First-principles data

| Crystal | Symmetry | System | Method | Remark | Result |
|---|---|---|---|---|---|
| monoclinic HfO2 | P21/c | C on O's site next to Sn on Hf's site, on the O site with 4 Hf neighbours at a mean 2.20 Å, net spin 1 μB at charge -1 and 0 μB at charge -2 | DD-r2SCAN | one charge is never the lowest (negative U); the host also self-traps holes; such values missed their lab check | photon energy of vertical emission on hole capture at charge -2, if radiative 2.56 eV; vertical optical transition energy for hole ionization at q = -1 4.59 eV |
| CO<sub>2</sub>(ads) → CO(ads) + O(ads) on Rh(211) at an O precoverage of 7.5 nm⁻² | - | A = 1.07 nm² | RPBE//rev-vdW-DF2 | the barrier may be too high, as the path starts above the reactants' lowest state; the layer rearranges into a higher form than its reference, and a lower one may exist | activation energy (E<sub>a</sub>) relative to the adsorbed reactant state 1.75 eV; reverse activation barrier from the separately adsorbed products 0.85 eV; E<sub>TS</sub> − E(gas-phase reactant) 1.80 eV |
| zinc-blende InP | F-43m | Si on In's site next to a vacancy of P, charge +1, spin 1/2, about Cs symmetry, nucleus: P with 1 Si at 2.28 Å and 3 In at 2.61 to 2.62 Å, 2.28 Å from the atom with the most spin, mean of 3 alike | PBEsol on HSE06 geometries | the isotropic part lacks core polarization; in a test radical the isotropic part was over 25% off the all-electron value | isotropic ³¹P hyperfine coupling constant 69.4 MHz; ³¹P dipolar HFC A<sub>dip</sub> (A∥ = A<sub>iso</sub> + 2A_dip) 16.8 MHz |
| antipolar orthorhombic Pbca HfO<sub>2</sub> with 3.12% uncompensated O vacancies on the O sites | - | in-plane lattice fixed to that of the (111)-oriented polar phase under 0% biaxial strain, own lowest-energy orientation, Hf<sub>32</sub>O<sub>62</sub> supercell | DFT (r2SCAN) | not checked against measurements | computed energy gap (counting any defect levels) 1.65 eV |
| (111) facet of In<sub>2</sub>O<sub>3</sub> in the bixbyite structure, hydroxylated to 3.4 bridging OH per nm² | - | surface In atom (bonded to 5 O, and to O of the adsorbate; 1.4 Å below the adsorbate-free surface's top heavy atom; one of 2 alike) beside the adsorbed product of the step OH* + AcOH → OAc* + H2O, surface concentration Γ = 0.56 nm⁻² | r2SCAN ΔSCF on r2SCAN+rVV10 geometries | the product may have lower forms | E<sub>B</sub>(In 3d5/2) − E<sub>B</sub>(substrate In 3d5/2) 0.12 eV; initial-state contribution to the substrate-referenced indium 3d5/2 binding-energy shift -0.01 eV; final-state component of the In 3d5/2 CLS (referenced to the substrate line) 0.13 eV |
| intermediate in the aqueous cleavage of the Si-P bond of SiH2(OH)-PH2 (a cluster model of phosphorus-doped silicon) by acid hydrolysis with H3O⁺ | - | 3 further explicit waters, etchant at 1 mol/L, direct path with no adduct; at this point: with the bond whole | B3LYP-D4/C-PCM | - | r(Si–P_leaving) 2.322 Å |
| amorphous InGaZnO4 with 6.9 OH per nm² | - | F atom (in a molecule with no bond to the surface; bonded to Cl; accepting an H bond from O; one of 2 alike) of intact adsorbed ClF3, coverage 0.86 per nm² | PBEsol ΔSCF on r2SCAN+rVV10 geometries | not checked against measurements; one small patch, and a learned potential made the glass; the surface is metastable, as it has a lower form; at best metastable, as a reacted form is lower; less sure, as electrons probably drifted into a level that the hole pulls down; a charge-transfer final state, so the main line may lie higher | F 1s binding energy shift with respect to the mean F bonded to Cl in the free ClF<sub>3</sub> molecule (2 atoms) -3.14 eV |
| an N vacancy with added 2 H near the interface of Si3N4 on Si(001) | - | 3.7 Å into the amorphous Si3N4 from interface 1 | hybrid DFT (HSE06) | one site in one model; the defect moves or rebonds away from this site; not checked against measurements | E<sub>b</sub> relative to 2 free H atoms (positive if bound), at fixed charge q = -1 4.93 eV; binding energy of 2 H atoms with respect to free atoms, positive for bound, Fermi level at the Si conduction-band edge 4.93 eV |
| short-circuited TiB<sub>2</sub>(0001)/Ga<sub>0.67</sub>Sc<sub>0.33</sub>N(0001)/TiB<sub>2</sub>(0001) capacitor with a wurtzite film and B-terminated electrodes | - | film of 8 cation planes, ordered alloy, rarer cation arranged in zigzag chains, TiB<sub>2</sub> in the AlB<sub>2</sub> structure strained in-plane to the film, one polarization domain | LDA on r2SCAN+rVV10 geometries | the same calculation in HSE06 missed its lab check; the electrode is strained by up to 5.3%; an electrode reconstructed; an interface reacted | n-type Schottky barrier with polarisation pointing away from the interface 1.47 eV; E<sub>C</sub> − E<sub>F</sub> at the interface that the polarisation points towards 2.32 eV; E<sub>F</sub> − E<sub>V</sub> at the interface that the polarisation points away from 1.60 eV; hole barrier Φ<sub>h</sub> at the interface with positive bound polarization charge 0.75 eV |
| wurtzite Al<sub>0.86</sub>B<sub>0.14</sub>N(0001) capacitor with short-circuited Al(111) electrodes | - | t<sub>FE</sub> = 8 cation layers, ordered alloy (minority-cation zigzag chains), Al (fcc) strained to the FE, abrupt interfaces, single domain | LDA on r2SCAN+rVV10 geometries | not checked against measurements; the electrode is strained by up to 5.2%; an electrode reconstructed | electric field in the film perpendicular to the interfaces (positive in the polarisation direction) 0.1 MV/cm |
| bare α-Al2O3(1-102) | - | etch step PF3(g) → F (on 1 Al) + PF2 (on 2 Al and 1 O) (PF3 breaking its P-F bond), 1.22 nm² cell | HSE06-D3(BJ)//r2SCAN+rVV10 | the saddle covers only a later part of the step | computed HOMO–LUMO gap of the thin slab at the transition state, including surface states 5.76 eV |
| CSi | F-43m | Mg_Si at the C core of the 90° Shockley partial dislocation, Burgers vector 1/6⟨112⟩, line along ⟨110⟩, glide plane (111), core structure: glide set, with the double-period reconstruction, one defect per 12.3 Å of line | DFT (r2SCAN) | - | nearest-neighbor distance of Mg at the dislocation core, charge state 0 2.10 Å; Löwdin Q(Mg), core site, charge state 0 1.56 e; m<sub>Hirshfeld</sub>(Mg) at the dislocation core, q = 0 0.01 μ_B; distance of the lowest-energy site from the dislocation core centre, charge state 0 0.7 Å; excess Voronoi cell volume in the defect-free core at its preferred segregation site (charge state 0) 5.1 % |